Calculated properties

1. fluorinated bixbyite Y2O3(111) with 3.1 F/nm², reaction Y(NMe2)* + F* + Ga(NMe2)3(g) → Y(NMe2)2* + GaF(NMe2)2(g) at a top Y atom (originally bonded to 3 O and 3 F), surface area of 1.94 nm² per cell: ωB97M-V//r2SCAN+rVV10 (remark: not checked against measurements; a state may be metastable) ligand uptake energy (negative = exothermic) 1.39 eV